{"compound": "In3AlAs3Sb", "space_group": "Pm, #6", "method": "SOGGA", "volume per atom [Å^3/atom]": 28.1}
{"compound": "In4PAsSb2", "space_group": "Cm, #8", "method": "DFT (PBEsol)", "volume per atom [Å^3/atom]": 30.6}
{"compound": "NiAu7", "space_group": "Fm-3m, #225", "method": "PET-OMat-S (machine-learned potential)", "volume per atom [Å^3/atom]": 17.1}
{"compound": "Na4Se3S", "space_group": "P3m1, #156", "method": "DFT-LDA", "volume per atom [Å^3/atom]": 22.5}
{"compound": "MgGaAlSe3Te", "space_group": "P1, #1", "method": "PET-OMAD-S+D3(BJ) (machine-learned potential)", "volume per atom [Å^3/atom]": 25.3}
{"compound": "Ti3Mn", "space_group": "Immm, #71", "method": "HSE06 hybrid DFT", "volume per atom [Å^3/atom]": 15.1}
{"compound": "InGaSeTe", "space_group": "P3m1, #156", "method": "DFT-LDA", "volume per atom [Å^3/atom]": 28.3}
{"compound": "Pb3SiGe4", "space_group": "Amm2", "method": "HSE06 hybrid DFT", "volume per atom [Å^3/atom]": 28.9}
{"compound": "Lu2AuO2", "space_group": "I4/mmm, #139", "method": "OFR2", "volume per atom [Å^3/atom]": 16.2}
{"compound": "NbTiCN", "space_group": "P2/m, #10", "method": "HSE06 hybrid DFT", "volume per atom [Å^3/atom]": 10.2}
{"compound": "NbS2IBr", "space_group": "P-1, #2", "method": "MACE-MPA-0+D3(BJ) (machine-learned potential)", "volume per atom [Å^3/atom]": 25.5}
{"compound": "Sc2CS", "space_group": "I-42d", "method": "DFT (PBEsol)", "volume per atom [Å^3/atom]": 16.8}